Computed values

At the r2SCAN level, the (001) surface of CoRu (space group Pmma) (ending in Co over Ru) shows a moment within spheres of topmost atoms (Co) of 1.99 μB and a moment within spheres of topmost atoms (Ru) of 0.31 μB. At the r2SCAN level, a (0001)-oriented CrNb$_3$S$_6$ surface (space group P6$_3$22) (terminated by half a plane of Cr, with 3 S beneath) shows a moment within spheres of topmost atoms (Cr) of 3.55 μB. According to r²SCAN+U, the (010) surface plane of Mn$_2$VO$_3$(PO$_4$) (space group Cm) (Mn-terminated, with O beneath) has a moment within spheres of topmost atoms (Mn) of 4.03 μB. According to r2SCAN, the (010) surface of Tl2PbCu(NO2)6 (space group Fmmm) (ending in half a plane of Tl2O4 over N) has a moment within spheres of topmost atoms (Cu) of 0.52 μB. According to r2SCAN, a (21$\bar{3}$4)-oriented In$_6$IrO$_{12}$ surface (space group R$\bar{3}$) (O-terminated, with In$_6$IrO$_{10}$ beneath) has a moment within spheres of topmost atoms (Ir) of 0.27 μB. According to r2SCAN, a (103)-oriented tetragonal Ag2CeGe2 surface (space group I4/mmm) (terminated by Ag over Ge) has a moment within spheres of topmost atoms (Ce) of 0.96 μB. At the r2SCAN level, the (010) surface of Ca2Ru2O7 (space group Ima2) (ending in half a plane of O over half a plane of Ca2Ru2, half a plane of O and O) shows a moment within spheres of topmost atoms (Ru) of 0.77 μB. At the r²SCAN+U level, a (01$\bar{1}$2)-oriented Fe$_2$(SO$_4$)$_3$ surface (space group R$\bar{3}$) (terminated by half a plane of O, with O beneath) shows a moment within spheres of topmost atoms (Fe) of 3.92 μB. According to r2SCAN, a (112)-oriented FePd$_3$ surface (space group I4/mmm) (FePd$_3$-terminated, with FePd$_3$ beneath) has a moment within spheres of topmost atoms (Fe) of 3.55 μB and a moment within spheres of topmost atoms (Pd) of 0.26 μB. At the r²SCAN+U level, the (100) surface of SrFe3(P2O7)2 (space group P21/c) (ending in half a plane of FeO2 over O) shows a moment within spheres of topmost atoms (Fe) of 3.25 μB. According to r2SCAN, a (001)-oriented Ti$_3$Si surface (space group P4$_2$/n) (terminated by Si (out of TiSi), with Ti (out of TiSi) and Ti beneath) has a moment within spheres of topmost atoms (Ti) of 0.47 μB. According to r2SCAN, a (201)-oriented Cr$_3$B$_2$ surface (space group P4/mbm) (B-terminated, with Cr beneath) has a moment within spheres of topmost atoms (Cr) of 1.85 μB.